{"compound": "single Pt atom on freestanding 1H-MoTe₂ monolayer with an Te divacancy formed by removing the top and bottom Te atoms of one column", "method": "r²SCAN+rVV10", "remark": "not checked against measurements; leaving the opening costs more", "Eb for penetration through the sheet, from the most stable site [eV]": 1.01}
{"compound": "oxidative addition reaction CuCl + SiH₂Cl₂ → Cu(SiH₂Cl)Cl₂ in the gas phase", "method": "transition-state theory with Eckart tunneling on PW6B95-D3(BJ)//ωB97X-D3(BJ)", "remark": "the same calculation in ωB97M-V missed its lab check on rates; needs a change of spin, so may be far slower; may be far slower at low pressure; a path in another spin may be far faster", "base-10 logarithm of the bimolecular rate constant in cm³ molecule⁻¹ s⁻¹ for the triplet path at 100 °C in the high-pressure limit": -45.3, "base-10 logarithm of the bimolecular rate constant in cm³ molecule⁻¹ s⁻¹ for the triplet path at 200 °C in the high-pressure limit": -38.4, "base-10 logarithm of the bimolecular rate constant in cm³ molecule⁻¹ s⁻¹ for the triplet path at 300 °C in the high-pressure limit": -33.9, "base-10 logarithm of the bimolecular rate constant in cm³ molecule⁻¹ s⁻¹ for the triplet path at 400 °C in the high-pressure limit": -30.7}
{"compound": "fluorine-terminated (101) surface of α-cristobalite SiO₂ with 4.9 F atoms/nm²", "system": "Cl atom (bonded to Al) of intact adsorbed AlMe2Cl, surface concentration Γ = 0.61 nm⁻²", "method": "r²SCAN ΔSCF on r²SCAN+rVV10 geometries", "remark": "not checked against measurements", "core-level Cl 2p3/2 binding-energy shift (relative to Cl bonded to Al in gaseous AlMe2Cl) [eV]": -0.75, "initial-state part of the Cl 2p3/2 shift (relative to Cl bonded to Al in gaseous AlMe2Cl) [eV]": 0.00, "final-state (screening) part of the Cl 2p3/2 shift (relative to Cl bonded to Al in gaseous AlMe2Cl) [eV]": -0.75}
{"compound": "P-doped amorphous SiO2 (PSG) with eight Si atoms for every P atom (simulation cell Si₃₂P₄O₇₄)", "system": "one H2O molecule", "method": "r²SCAN on r²SCAN+rVV10 geometries", "remark": "not checked against measurements; the glass is a bond-switching model; in some cells a lower path may be missing, or one of the path's saddles is unconfirmed, so the barrier may be too low", "permeation energy barrier ΔE_perm (top of the easiest pathway through the glass, with the free gas as zero), median value for 5 cells [eV]": 0.34, "median diffusion barrier over 5 cells (highest point on the lowest-barrier path through the glass, relative to the lowest-energy site) [eV]": 0.79}